Computed values

CaGa4 in #2, neutral point defect V_Ga (site 1 of 2), supercell of 25 atoms, under gallium-rich conditions
functional: r2SCAN+SOC
remark: doubtful: it includes the strain energy of another functional's geometry
defect formation enthalpy ΔH_f: 0.6 eV

Ca2Pt4ZnSn3 in #115, neutral point defect V_Sn (4-fold site), 30-atom supercell, referenced to the pure elements
functional: PBEsol
defect formation enthalpy ΔH_f: 2.2 eV

CaAlF6 in #225, neutral point defect Ca_Al, 32-atom supercell, referenced to the pure elements
functional: SevenNet-0 (machine-learned potential)
defect formation enthalpy ΔH_f: 5.5 eV

PtAu2Zn in I-4m2, neutral Pt-on-Au antisite (site 2 of 2), 32-atom cell, from the pure elements
functional: HSE06
remark: doubtful: it includes the strain energy of another functional's geometry
defect formation enthalpy ΔH_f: -0.2 eV

La2TiIr3Si4 in #115, neutral point defect H_i, 30-atom supercell, referenced to the pure elements
functional: HSE06
remark: doubtful: it includes the strain energy of another functional's geometry
defect formation enthalpy ΔH_f: 0.0 eV

SnGeIn4Se8 in R3m, neutral Se vacancy (next to 1 Ge, 2 In and 1 Sn), 28-atom cell, from the pure elements
functional: r2SCAN
remark: doubtful: it includes the strain energy of another functional's geometry
defect formation enthalpy ΔH_f: 1.0 eV

U2AsN2 in #164, neutral point defect V_U, 30-atom supercell, referenced to the pure elements
functional: PET-OMat-S (machine-learned potential)
defect formation enthalpy ΔH_f: 4.6 eV

Ag8P in I4/mmm, neutral P interstitial, 27-atom cell, Ag-rich
functional: r2SCAN
remark: doubtful: the cell, or its vacuum, may be too small for this result
defect formation enthalpy ΔH_f: 0.0 eV

Hf3Zr3CN5 in #25, neutral point defect V_N (site 4 of 5), 24-atom supercell, referenced to the pure elements
functional: HSE06
remark: doubtful: it includes the strain energy of another functional's geometry
defect formation enthalpy ΔH_f: 3.4 eV

Hf4GeC2Bi in #187, neutral point defect V_C, 32-atom supercell, referenced to the pure elements
functional: r2SCAN
defect formation enthalpy ΔH_f: 3.4 eV

Y2NiAl8 in #123, neutral point defect Al_i, 33-atom supercell, referenced to the pure elements
functional: HSE06
remark: doubtful: it includes the strain energy of another functional's geometry
defect formation enthalpy ΔH_f: 1.5 eV

PZT 50/50 (Pb2ZrTiO6) in #8, neutral point defect V_O (next to 1 Pb, 1 Ti and 1 Zr), 40-atom supercell, referenced to the pure elements
functional: MS2
remark: doubtful: it includes the strain energy of another functional's geometry
defect formation enthalpy ΔH_f: 5.2 eV